At the r²SCAN+rVV10 level, an SnS-type monolayer of GeSe (at -1% biaxial strain, relaxed from a polar start) (remark: not checked against measurements; the polarization's branch is taken from another method) shows an in-plane 2D polarization of 499 pC/m and an effective charge of a metal atom over its polar displacement of 4.9 e. At the HSE06 on r²SCAN+rVV10 geometries level, monolayer GeS in the SnS structure (at -1% biaxial strain, relaxed from a polar start) (remark: not checked against measurements) shows an in-plane 2D polarization of 551 pC/m and an effective charge of a metal atom over its polar displacement of 4.1 e.